Computed values

When the reaction Si-N + H2O → Si-OH + H-N of one molecule with one Si-N bond in a-SiCN:H (39 at.% H, Si36N22C28H54) (at one 1.72 Å bond taken as typical, where the attacked silicon bonds to 3 N and 1 C and the departing nitrogen to 1 H and 2 Si, making angles of 118° and 128° with the bond) is calculated with PBE0-D3(BJ) on r2SCAN+rVV10 geometries (remark: not checked against measurements; the glass is a bond-switching model), the E(pre-reaction complex) − E(empty glass) − E(free molecule) is -0.23 eV.
We ran PBE0-D3(BJ) on r2SCAN+rVV10 geometries on the reaction Si-O + NH3 → Si-NH2 + H-O of one molecule with one Si-O bond in amorphous carbon-doped silicon oxide (SiCOH) with a methyl/Si molar ratio of one third (represented by Si30C10O55H30) (for one 1.63 Å Si–O bond chosen for its low-energy transition state, attacked Si coordinated by 4 O, leaving O by 2 Si, Si–O–Si angle 126°) (remark: not checked against measurements; the glass is a bond-switching model) and found that its E(pre-reaction complex) − E(empty glass) − E(free molecule) is -0.42 eV.
We ran r2SCAN on r2SCAN+rVV10 geometries on the reaction Ti-O + H2O → Ti-OH + H-O of one molecule with one Ti-O bond in SrTiO3 in the amorphous state (one typical site, d(Ti–O) = 1.78 Å, ∠Ti–O–X = 99°, 108° and 133° to this bond, attacked Ti coordination 4 O, leaving O coordination 1 Ti + 3 Sr) (remark: not checked against measurements; a learned potential made the glass; other bonds change too; the search is unsure in glasses with a metal) and found that its E(pre-reaction complex) − E(empty glass) − E(free molecule) is -0.49 eV.
When the reaction Si-C + H2O → Si-OH + H-C of one molecule with one Si-C bond in a-SiCN:H (21 at.% H, Si46N32C26H28) (a single 1.91 Å bond, picked for its low product energy, between the attacked Si (bound to 2 N, 2 C) and the leaving C (bound to 1 H, 3 Si, angles to the bond 84°, 114°, 122°)) is calculated with r2SCAN+rVV10 (remark: not checked against measurements; the glass is a bond-switching model; this glass's gap and easiest reactions may be those of defects), the E(pre-reaction complex) − E(empty glass) − E(free molecule) is -0.70 eV.
When the reaction Si-N + HF → Si-F + H-N of one molecule with one Si-N bond in amorphous Si2N2O (at one 1.73 Å bond picked for a low transition state, with the attacked Si bonded to 3 O and 1 N, and the leaving N to 3 Si at angles of 116° and 123° to the bond) is calculated with r2SCAN+rVV10 (remark: not checked against measurements; a learned potential made the glass), the E(pre-reaction complex) − E(empty glass) − E(free molecule) is -0.33 eV.
We ran PBE0-D3(BJ) on r2SCAN+rVV10 geometries on the reaction Si-N + H2O → Si-OH + H-N of one molecule with one Si-N bond in amorphous SiBCN network in which 8% of the atoms are hydrogen (simulation cell Si28B24N54C8H10) (single representative site, r(Si–N) = 1.74 Å, 4 N on the attacked Si, 1 B + 2 Si on the leaving N, angles to the bond 116°/121°) (remark: not checked against measurements; the glass is a bond-switching model; other bonds change too; this glass's gap and easiest reactions may be those of defects) and found that its E(pre-reaction complex) − E(empty glass) − E(free molecule) is 0.07 eV.
When the reaction Si-CH3 + HF → Si-F + CH4 of one molecule with one Si-CH3 bond in low-k organosilicate glass (SiCOH) with a 1:1 CH3:Si ratio (Si22C22O33H66 supercell) (one bond selected for low E_TS, r = 1.86 Å, θ(Si–C–X) = 110°/111°/112°, nearest neighbors of attacked Si: 2 O and 2 C, of leaving C: 3 H and 1 Si) is calculated with PBE0-D3(BJ) on r2SCAN+rVV10 geometries (remark: not checked against measurements; the glass is a bond-switching model), the E(pre-reaction complex) − E(empty glass) − E(free molecule) is -0.45 eV.
When the reaction La-O + H2O → La-OH + H-O of one molecule with one La-O bond in La2Si2O7 in the amorphous state (single representative site, r(La–O) = 2.51 Å, 7 O on the attacked La, 1 Si + 2 La on the leaving O, angles to the bond 97°/136°) is calculated with r2SCAN+rVV10 (remark: not checked against measurements; a learned potential made the glass; other bonds change too; the search is unsure in glasses with a metal), the E(pre-reaction complex) − E(empty glass) − E(free molecule) is -0.31 eV.
When the reaction Si-H + H2 → Si-H + H2 of one molecule with one Si-H bond in a-SiN:H with 20 at.% H (Si44N62H26 model) (cleavage of one typical 1.47 Å bond between the attacked Si (bonded to 1 H, 3 N) and H (bonded to 1 Si)) is calculated with PBE0-D3(BJ) on r2SCAN+rVV10 geometries (remark: not checked against measurements; the glass is a bond-switching model), the E(pre-reaction complex) − E(empty glass) − E(free molecule) is -0.09 eV.
We ran r2SCAN+rVV10 on the reaction Si-CH3 + H2 → Si-H + CH4 of one molecule with one Si-CH3 bond in porous organosilica glass (SiCOH) with Me/Si = 2/3 (simulation cell: Si27C18O45H54) (one bond chosen as representative, 1.83 Å long, coordination 3 O + 1 C at the attacked Si and 3 H + 1 Si at the leaving C, angles to the bond at that C 110°, 110°, 112°) (remark: not checked against measurements; the glass is a bond-switching model) and found that its E(pre-reaction complex) − E(empty glass) − E(free molecule) is -0.08 eV.
We ran r2SCAN+rVV10 on the reaction Si-O + HF → Si-F + H-O of one molecule with one Si-O bond in BPSG with an atomic ratio B:P:Si = 3:2:14 (modeled as Si28B6P4O75) (at a typical Si–O–Si linkage of 143°, breaking bond 1.62 Å, target Si bonded to 4 O, leaving O to 2 Si) (remark: not checked against measurements; the glass is a bond-switching model) and found that its E(pre-reaction complex) − E(empty glass) − E(free molecule) is -0.32 eV.
We ran r2SCAN on r2SCAN+rVV10 geometries on the reaction Si-O + H2 → Si-H + H-O of one molecule with one Si-O bond in hybrid organosilica glass (SiCOH) with CH2 substituted for one in four bridging oxygens (simulation cell Si32C16O48H32) (at one Si–O–Si linkage of 162°, 1.62 Å breaking bond selected for a low-energy final state, target Si bonded to 4 O, leaving O to 2 Si) (remark: not checked against measurements; the glass is a bond-switching model) and found that its E(pre-reaction complex) − E(empty glass) − E(free molecule) is 0.00 eV.
We ran PBE0-D3(BJ) on r2SCAN+rVV10 geometries on the reaction Si-O + H2O → Si-OH + H-O of one molecule with one Si-O bond in Y2Si2O7 in the amorphous state (scission of one typical 1.64 Å bond, first shell of attacked Si: 4 O, of departing O: 1 Si + 2 Y, O-centered angles involving this bond 97° and 124°) (remark: not checked against measurements; a learned potential made the glass; other bonds change too; the search is unsure in glasses with a metal) and found that its E(pre-reaction complex) − E(empty glass) − E(free molecule) is 0.09 eV.
We ran rev-vdW-DF2 on r2SCAN+rVV10 geometries on the reaction P-O + HF → P-F + H-O of one molecule with one P-O bond in phosphosilicate glass with one P to eight Si (modelled as Si32P4O74) (at one 1.56 Å bond picked as typical, with the attacked P bonded to 4 O, and the leaving O to 1 P and 1 Si at an angle of 143° to the bond) (remark: not checked against measurements; the glass is a bond-switching model) and found that its E(pre-reaction complex) − E(empty glass) − E(free molecule) is -0.54 eV.
When the reaction Ti-O + NH3 → Ti-NH2 + H-O of one molecule with one Ti-O bond in TiO2 in the amorphous state (representative scissile bond of 2.02 Å, attacked Ti center 6-fold coordinated by O, departing O 3-fold by Ti, angled 109° and 129° from that bond) is calculated with rev-vdW-DF2 on r2SCAN+rVV10 geometries (remark: not checked against measurements; a learned potential made the glass; other bonds change too; the search is unsure in glasses with a metal), the E(pre-reaction complex) − E(empty glass) − E(free molecule) is 1.56 eV.
When the reaction Si-N + H2O → Si-OH + H-N of one molecule with one Si-N bond in amorphous Si52N56H16 (a model of Si-rich SiN:H at 13 at.% H concentration) (at one 1.73 Å bond picked as typical, with the attacked Si bonded to 1 H, 2 N and 1 Si, and the leaving N to 3 Si at angles of 108° and 127° to the bond) is calculated with r2SCAN+rVV10 (remark: not checked against measurements; the glass is a bond-switching model; other bonds change too), the E(pre-reaction complex) − E(empty glass) − E(free molecule) is -0.63 eV.